DFT results

compound	case	functional	⁶⁹Ga quadrupole coupling constant [MHz]	atomic spin population (Voronoi partitioning) [electrons]
gallium mononitride (GaN)	In_Ga–Mn_Ga center, charge +1, spin 3/2, about C1 symmetry, nucleus: Ga with 4 N at 1.93 to 2.00 Å, 3.15 Å from the atom with the most spin	DD-PBE0 on HSE06 geometries	16.2	0.006